With DFT (r2SCAN), we obtain for the (100) surface of Ag3Hg in Amm2 (slab: large) an E_ads(S) from r2SCAN of -0.38 eV.